Cu2 H4 K1 Rb1 (space group F-43m) | MACE-MPA-0 (machine-learned potential) | ΔHf -0.13 eV atom⁻¹
Pt2 Se8 Sn1 Ti1 (space group Cm) | mBEEF (remark: doubtful: it includes the strain energy of another functional's geometry) | ΔHf -0.56 eV atom⁻¹
Au6Ag5In (space group Immm) | HSE06 (remark: doubtful: it includes the strain energy of another functional's geometry) | ΔHf -0.09 eV atom⁻¹
Fe5Al4Si (space group P4/mmm) | BLYP (remark: doubtful: it includes the strain energy of another functional's geometry) | ΔHf -0.20 eV atom⁻¹
Nb2Co5Ir (space group I4/mmm) | PBEsol | ΔHf -0.26 eV atom⁻¹
Hf2WGa2 (space group P4/mbm) | PBEsol | ΔHf -0.35 eV atom⁻¹
Cu2 Ge1 Se2 Te2 Zn1 (space group Fmm2) | AM05 (remark: doubtful: it includes the strain energy of another functional's geometry) | ΔHf -0.12 eV atom⁻¹
Ti3ZnN (space group P63/mmc) | PBEsol | ΔHf -0.91 eV atom⁻¹
Nb6Fe2CuNi (space group Fmm2) | GAM (remark: doubtful: it includes the strain energy of another functional's geometry) | ΔHf 0.31 eV atom⁻¹
C3 Ga2 N3 V8 (space group P-3m1) | PET-MAD-S 1.6 (machine-learned potential) | ΔHf -0.84 eV atom⁻¹
As4 Hf3 Ti4 Zr1 (space group Amm2) | r2SCAN | ΔHf -1.03 eV atom⁻¹
Al1 Ta5 W4 (space group P4/mmm) | PET-OMat-S (machine-learned potential) | ΔHf -0.10 eV atom⁻¹